Calculated properties

According to PBEsol, the Σ75 (7-51)[11-2] symmetric tilt grain boundary in rock-salt TaC (remark: not checked against measurements; a lower structure may exist; may depend on the cell's size) has a γ<sub>GB</sub> of 2.506 J/m^2.
At the transition-state theory on ωB97M-V//PBE0-D3(BJ) level, the gas-phase reaction Ta(NEt2)5 + NH3 → Ta(NH2)(NEt2)4 + HNEt2 (remark: not checked against measurements; the barrier from the reactants' complex may be much higher) shows a log10 of the effective first-order rate constant in s⁻¹ for 100 Pa of coreactant at 200 °C of -2.6, a log10 of the effective first-order rate constant in s⁻¹ for 100 Pa of coreactant at 300 °C of -1.8 and a log10 of the effective first-order rate constant in s⁻¹ for 100 Pa of coreactant at 400 °C of -1.3.
At the RPBE//r2SCAN+rVV10 level, the reaction C4H10O3P* → C4H9* + HO3P* at a full inhibitor layer of butylphosphonic acid (bound by BuPO3H2 → PC4H10O3* + ½ H2; 5.9 per nm²) on clean (110) facet of Mo (1.54 nm² cell) (remark: r2SCAN+rVV10 missed its lab check on layers' densities and losses; a structure isn't fully relaxed; other bonds change too; the products may lie far above their lowest places) shows a reaction energy excluding product desorption of 5.59 eV.
At the HSE06-D3(BJ)//r2SCAN+rVV10 level, the reaction N-H* + HfCp(OMe)3 → N-Hf(OMe)3* + CpH (HfCp(OMe)3 = (cyclopentadienyl)trimethoxohafnium) on amorphous Si3N4 with 4.3 NH2 and 4.3 NH per nm² (1.16 nm² cell) (remark: not checked against measurements; its edge-sharing tetrahedra may be unusually reactive; one patch of a glass that a learned potential made; the slab has a lower form) shows an E(adsorbed products) − E(separated reactants) of -1.23 eV, an E(separated products) − E(separated reactants) of -0.52 eV and an energy cost of desorbing the volatile by-product of 0.71 eV.